crystal	space group	theory	theoretical lowest direct band-to-band transition energy minus band gap in DD-RSH-CAM [eV]
ordered In<sub>0.5</sub>GaAl<sub>0.5</sub>O<sub>3</sub>	#33	DD-RSH-CAM with spin-orbit coupling	0.00
Nb<sub>6</sub>Mg<sub>3</sub>O<sub>11</sub>	#164	DD-RSH-CAM with spin-orbit coupling	0.50
zinc blende ZnS	-	DD-RSH-CAM with spin-orbit coupling	0.00
Pb3TiO5	P21	DD-RSH-CAM with spin-orbit coupling	0.25
Bi<sub>2</sub>BaO<sub>4</sub>	#12	DD-RSH-CAM with spin-orbit coupling	0.09
Ga<sub>2</sub>CaS<sub>4</sub>	#74	DD-RSH-CAM with spin-orbit coupling	0.00
Ga<sub>2</sub>GeTe	#122	DD-RSH-CAM with spin-orbit coupling	0.00
RhAlNa<sub>2</sub>O<sub>4</sub>	#12	DD-RSH-CAM with spin-orbit coupling	0.00
zinc blende CdS	#216	DD-RSH-CAM with spin-orbit coupling	0.00
ordered Hg<sub>0.5</sub>Zn<sub>0.5</sub>Se	#122	DD-RSH-CAM with spin-orbit coupling	0.00
Ag2Al2Se3S	C2	DD-RSH-CAM with spin-orbit coupling	0.00
CdYCsSe<sub>3</sub>	#63	DD-RSH-CAM with spin-orbit coupling	0.06
stannite Cu2ZnGeS4	I-42m	DD-RSH-CAM with spin-orbit coupling	0.00
Al<sub>2</sub>MgSe<sub>4</sub>	#166	DD-RSH-CAM with spin-orbit coupling	0.00
SrAl2S4	Fddd	DD-RSH-CAM with spin-orbit coupling	0.02
Ca<sub>2</sub>K<sub>2</sub>Si<sub>2</sub>O<sub>7</sub>	#193	DD-RSH-CAM	0.00
SnTi<sub>3</sub>O<sub>8</sub>	#3	DD-RSH-CAM with spin-orbit coupling	0.16
Ruddlesden–Popper Zr<sub>2</sub>Ba<sub>3</sub>O<sub>7</sub>	-	DD-RSH-CAM with spin-orbit coupling	0.21
HgK<sub>6</sub>S<sub>4</sub>	#186	DD-RSH-CAM with spin-orbit coupling	0.00
ordered Mg<sub>0.5</sub>Zn<sub>0.5</sub>Te<sub>0.5</sub>Se<sub>0.5</sub>	#156	DD-RSH-CAM with spin-orbit coupling	0.00
CNSF<sub>5</sub>	#62	DD-RSH-CAM	0.00
RuSi<sub>2</sub>	#64	DD-RSH-CAM with spin-orbit coupling	0.09
B2 MgO	-	DD-RSH-CAM	1.13
olivine-type Ca<sub>2</sub>GeO<sub>4</sub>	-	DD-RSH-CAM with spin-orbit coupling	0.06